We ran GGA-PBEsol on the band of the O-H stretch of hydrogen-bonded OH bonded to Si (the higher in wavenumber of 2 such; one mode per cell) at the reacting site after the step O-H* + SiMe3(NEt2) → O-SiMe2(NEt2)* + CH4 on OH-terminated α-cristobalite SiO2(101) with 4.9 single Si-OH groups per nm² (cell covering 1.6 square nanometres) (remark: the product may have lower forms) and found that its average length of the stretching bonds is 0.995 angstrom. When the removal of one surface atom as SiF4(g) on originally adsorbate-free Si(111) in the (2×2) adatom/rest-atom reconstruction, with 10.4 F nm⁻² added by adsorption (simulation cell with a 1.53 nm² cross-section parallel to the surface) is calculated with RPBE//r²SCAN+rVV10 (remark: not checked against measurements; a rebuilt layer, which a real surface needn't reach; an upper bound), the energy required for removal at the least strongly held site found, any ligands being taken from the surface is 1.35 eV. We ran optB88-vdW on rev-vdW-DF2 geometries on an ordered monolayer of the amine C18H39N (R-NH2 → RNH2*, R = octadecyl) on bare tetragonal SrTiO3(001), TiO2-ended (remark: not checked against measurements; a small difference, which magnifies errors) and found that its reaction energy ΔE_r per molecule inserted into the monolayer (from 3.30 to 4.95 molecules/nm², negative if downhill) is -2.9 eV. When aluminum substituting for hafnium neighboring a vacancy on the oxygen sublattice in HfO2 (Pca21) (charge +2, spin 1/2, on the O site with 4 Hf at a mean 2.18 Å, about C1 symmetry, nucleus: Hf with 7 O at 2.04 to 2.50 Å, 2.5 Å from the atom with the most spin) is calculated with HSE (remark: the electron may be partly the host's own; the isotropic part lacks core polarization), the ¹⁷⁷Hf isotropic hyperfine parameter a_iso is -8.32 MHz and the axial part (A∥ − A_iso)/2 of the ¹⁷⁷Hf hyperfine tensor is 0.33 MHz. When a regular Si-Si bond near the interface of SiO2 on Si(001) (model 2) (0.7 Å into the Si from interface 1, at a site bonded to 1 O + 3 Si) is calculated with HSE (remark: one site in one model), the shortest distance across the site, Si-Si (charge state 0) is 2.31 Å. We ran binary-encounter-Bethe (BEB) theory on G0W0 levels//ωB97X-D3(BJ) on gaseous SiMe3(NH2) (name: aminotrimethylsilane) (remark: not checked against measurements) and found that its Maxwellian-averaged ionization rate coefficient at an electron temperature of 2 eV is 3.4e-16 m³/s, its Maxwellian-averaged ionization rate coefficient at an electron temperature of 3 eV is 3e-15 m³/s, its Maxwellian-averaged ionization rate coefficient at an electron temperature of 5 eV is 2.1e-14 m³/s and its Maxwellian-averaged ionization rate coefficient at an electron temperature of 10 eV is 1.1e-13 m³/s. We ran r²SCAN ΔSCF on HSE06 geometries on an O atom (bonded to 1 Al at 1.75 Å and 2 Hf at 2.08 to 2.13 Å; 2.1 Å from the defect's centre; 0.6 Å into the amorphous Al2O3 from the interface) at an O vacancy (charge +2; 1.9 Å into the amorphous Al2O3 from the interface) in a stack of a-HfO2 on a-Al2O3 (remark: atoms' shifts narrowly missed their lab check; one small model of the interface; includes a wider rearrangement of the stack) and found that its O 1s core-electron binding energy shift (ΔCEBE), zeroed at the interior average of the amorphous Al2O3 film without the defect is -0.08 eV. We ran r²SCAN on In on Ga's site next to a vacancy of Ga in β-Ga2O3 (C2/m) (charge -3, on the Ga site with 4 O at 1.84 to 1.87 Å, the Ga site with 4 O at 1.84 to 1.87 Å, the Ga site with 4 O at 1.84 to 1.87 Å and the Ga site with 6 O at 1.94 to 2.08 Å, atom: Ga with 6 O at 1.89 to 2.17 Å, part of the defect) and found that its QTAIM atomic charge of Ga in the ground state is 1.96 e.